compound	space group	system	method	remark	result
reaction AlH2(iPr-amd)* → AlH2* + iPr-amd* on Al/Ni-terminated NiAl(110)	-	iPr-amd: N,N'-diisopropylacetamidinate	r2SCAN+rVV10//rev-vdW-DF2	the same calculation in rev-vdW-DF2 missed its lab check; a much lower path may exist; further bonds break past the saddle	E$_{TS}$ − E$_{IS}$, with the adsorbed reactant as initial state 3.26 eV; apparent activation energy relative to the gas-phase reactant 0.52 eV
lanthanum- and yttrium-doped Pca2_1 ZrO$_{2}$ with the two dopants on 3.12% and 3.12% of the cation sites respectively and 1.56% of the O sites vacant for charge compensation	-	at zero stress, single quasirandom Zr$_{30}$LaYO$_{63}$ supercell without domain walls, tensor axes: 1 long axis, 3 along P (P = 0 in fluorite)	r2SCAN+rVV10	not checked against measurements	elastic constant C$_{44}$ 83 GPa; elastic constant C$_{55}$ 81 GPa; elastic constant C$_{66}$ 112 GPa
AlN	-	$\mathrm{V_{Al}}$-mediated $\mathrm{Fe_{Al}}$ diffusion, path: the lowest for long-range travel within one plane, charge -3	PBEsol	not checked against measurements	E$_{m}$ 1.96 eV
gas-phase dissociative electron attachment e⁻ + Cu(NHMe) → Cu + NHMe⁻	-	-	r2SCAN-D4//ωB97X-D3(BJ)	not checked against measurements	thermodynamic threshold energy at 0 K 1.92 eV
amorphous In-Zn oxide (In:Zn = 1:3)	-	In atom (with a share of the trapped electrons; neighbours O at 2.11, 2.18, 2.21 and 2.28 Å; nearest metal In at 3.02 Å; 1.96 Å from the defect) at an O vacancy (charge 0; the missing O was bonded to 3 In and 1 Zn; nearest metals In at 2.0 Å, In at 2.0 Å, In at 2.7 Å, Zn at 2.7 Å and Zn at 2.9 Å)	r2SCAN	not checked against measurements; a learned potential made the glass; it may ionize in a larger cell; with the core hole its sign may differ	In 1s binding energy shift in the initial-state approximation, relative to the In mean in the pristine film 0.43 eV; initial-state indium 1s core-electron binding energy minus that of the same atom without the defect 0.26 eV
non-crystalline In-Zn oxide of metal composition In:Zn = 1:2	-	In atom (with a share of the trapped electrons; neighbours O at 2.15, 2.16, 2.16, 2.33 and 2.37 Å; nearest metal Zn at 2.76 Å; 2.1 Å from the defect) at an O vacancy (charge 0; the missing O was bonded to 2 In and 2 Zn; nearest metals Zn at 1.7 Å, In at 1.8 Å, In at 2.1 Å, Zn at 2.9 Å and Zn at 3.5 Å)	LAK ΔSCF on r2SCAN geometries	not checked against measurements; a learned potential made the glass; it may ionize in a larger cell	E$_{B}$(In 3d) − ⟨E$_{B}$(In 3d, defect-free film)⟩ -0.24 eV
gaseous SiH2(nPr)	-	name: dihydrido(propyl)silicon	ωB97M-V//ωB97X-D3(BJ)	-	E(cation, optimized) − E(cation, neutral geometry) -1.10 eV; negative-ion energy change on relaxing from the neutral's geometry -0.51 eV
the Rh vacancy on Rh/Si-terminated B20 RhSi(100)	-	ideal cut, lowest-energy termination	r2SCAN	this method missed its lab check on pure metals' adatoms	migration energy along the faster of two perpendicular surface directions 2.12 eV; activation energy of diffusion, formation plus migration (along the faster of two perpendicular surface axes, stoichiometric crystal at 300 °C) 3.22 eV; migration barrier E$_{m}$ along the slower of two orthogonal in-plane axes 2.26 eV; activation energy of diffusion, formation plus migration (along the slower of two perpendicular surface axes, stoichiometric crystal at 300 °C) 3.35 eV
a-In$_{2}$O$_{3}$	-	O atom (neighbours In at 2.11 Å (which has 5 O), In at 2.19 Å (6 O), In at 2.31 Å (6 O), In at 2.37 Å (4 O); 3.1 Å from the defect) at an O vacancy (charge +1; the missing O was bonded to 4 In; nearest metals In at 2.0 Å, In at 2.3 Å, In at 2.4 Å, In at 2.8 Å and In at 4.0 Å)	r2SCAN	not checked against measurements; a learned potential made the glass; it may ionize in a larger cell; this form is never the stable one in HSE06	¹⁷O isotropic hfcc -69.0 MHz; smallest-magnitude ¹⁷O A-tensor principal component -53.0 MHz; ¹⁷O hyperfine coupling A$_{yy}$ (intermediate-magnitude principal value) -54.0 MHz; principal ¹⁷O HFCC (largest in magnitude) -99.0 MHz
Fe–Rh pair (neutral atoms, isolated)	-	CM-frame energies, classical scattering off the repulsive wall of the lowest electronic state found	scalar-relativistic ωB97M-V	not checked against measurements	transport cross-section σ$_{tr}$ at E = 100 eV 3.69 Å²; transport cross-section σ$_{tr}$ at E = 300 eV 2.39 Å²; transport cross-section σ$_{tr}$ at E = 1000 eV 1.37 Å²; transport cross-section σ$_{tr}$ at E = 3000 eV 0.737 Å²
S at a subsurface interstitial site of Rh(111)	-	1.8 S atoms/nm², lowest-energy site 2.15–4.3 Å below the surface	RPBE on rescaled rev-vdW-DF2 geometries	the same calculation in rev-vdW-DF2 missed its lab check on pure metals	absorption energy (μ_S = E(H$_{2}$S) − E(H$_{2}$), gas-phase references, exothermic negative) 2.23 eV; E − E(S on surface) 4.12 eV
w-AlN:Lu with Lu at 8.33% of cation sites	-	(0001) layer biaxially strained by +3%, one quasi-random Al$_{44}$Lu$_{4}$N$_{48}$ structure, one polar domain	r2SCAN	the same calculation in r2SCAN+rVV10 missed its lab check	effective thin-film piezoelectric coefficient d$_{33}$,f (substrate-clamped, along the surface normal) 9.09 pm/V
amorphous In-Ga-Zn-O (In:Ga:Zn = 4:2:3)	-	O atom (bonded to 1 In, 2 Ga and 1 Zn; 2.73 Å from the defect) at an O vacancy holding one H (charge -1; as H on metal; the missing O was bonded to 2 In and 1 Ga; nearest metals In at 1.9 Å, In at 2.1 Å, Ga at 2.9 Å, In at 3.1 Å and Ga at 3.2 Å)	r2SCAN	not checked against measurements; a learned potential made the glass; it may ionize in a larger cell; metals trap two of the electrons, and in HSE06 such forms are almost never as stable as charge +1; includes a lasting rearrangement of the glass; without the cell's charged background, about 0.2 eV higher per unit of positive charge; with the core hole its sign may differ	O 1s binding energy shift in the initial-state approximation, relative to the O mean in the pristine film 0.30 eV; initial-state oxygen 1s core-electron binding energy minus that of the same atom without the defect 0.02 eV
the gas-phase reaction Ru(C2H5)Cp(CO) + Si(OH)2(OSiH3)2 → RuH(OSi(OH)(OSiH3)2)(C2H5)Cp(CO)	-	second reactant: a molecular model of a geminal silanol; surface modeled: silica	ωB97M-V//ωB97X-D3(BJ)	not checked against measurements	enthalpy of the singlet transition state relative to the separated reactants at 298 K 66.7 kJ mol⁻¹
rutile TiO2 with 2 Al for Ti and 1 O vacancy in 8 formula units	-	lowest arrangement found, (101) film at +2% biaxial strain, space group P1	LDA	not checked against measurements	strain energy E$_{strain}$ relative to the zero-stress cell 24.2 meV per formula unit; avg. in-plane stress (tensile +, compressive −) 6.2 GPa
trigonal Cu$_{2}$Al$_{3}$	P$\bar{3}$m1, #164	off-center substitutional N at the Cu site	PBEsol	not checked against measurements	formation energy relative to the most stable N site in the extreme Cu-rich limit, where a native defect has zero formation energy 0.00 eV; formation energy relative to the most stable N site in the extreme Al-rich limit, where a native defect has zero formation energy 0.00 eV; formation energy relative to the most stable N site, at the midpoint of the chemical potential range 0.00 eV